Simulation summary

At the hybrid DFT (HSE06) level, Sr8Fe8O23 [I4/mmm] shows a maximum absolute local magnetic moment on Fe (atomic-sphere integration) of 3.75 μ_B and a maximum absolute local magnetic moment on O (atomic-sphere integration) of 0.13 μ_B.